DFT results

stannite Cu<sub>2</sub>CdSnSe<sub>4</sub> (I-42m) was studied in BLYP, where its ΔH<sub>f</sub> equals -0.39 eV/atom.

BVO<sub>4</sub> (I-4) was studied in DFT (r2SCAN), where its ΔH<sub>f</sub> equals -2.49 eV/atom.

Within DFT-PBEsol, AgGaSiSe4 (I-4) is found to have a bulk modulus K of 36 GPa.

Fe<sub>5</sub>Ir (C2/m) was studied in MACE-MPA-0 (machine-learned potential), where its V/N equals 12.5 Å^3/atom.

Within vdW-DF-cx, InBiCl<sub>6</sub> (P312) is found to have a m<sub>e</sub>* of 0.98 m₀.

Ta<sub>2</sub>SiB (P6<sub>3</sub>/mmc) (using the Ta<sub>2</sub>GaB cell parameters) was studied in DFT-PBEsol, where its DOS near E<sub>F</sub> (about ±0.2 eV) equals 0.339 states/eV per atom.

InAl2PSb2 (Cm) was studied in hybrid DFT (HSE06), where its calculated bandgap energy equals 0.35 eV.

Within LAK, Ti<sub>2</sub>Ag (I4/mmm) (-1.5% strain along [001], no Poisson relaxation) is found to have a DOS near E<sub>F</sub> (about ±0.2 eV) of 0.544 states/eV per atom and a mean magnitude of the group velocity on the Fermi surface of 3.929 10⁵ m/s.

Within DFT (LDA), PtPd<sub>2</sub>In (P4/mmm) is found to have a V/N of 15.3 Å^3/atom.

Within PET-OMat-S (machine-learned potential), Cd4SSe3 (Pm) (-1.6% biaxial strain in the (001) plane) is found to have a frequency of the lowest Γ-point optical mode (negative values denote imaginary frequencies) of 34.20 cm-1.

Within PET-MAD-S 1.6 (machine-learned potential), LuYTl2Te3S (Pm) is found to have a bulk modulus K of 31 GPa.

K<sub>2</sub>Ga<sub>2</sub>S<sub>2</sub>TeSe (Pm) was studied in PET-MAD-S 1.6 (machine-learned potential) (remark: without LO-TO splitting), where its highest optical phonon frequency at Γ equals 478 cm-1.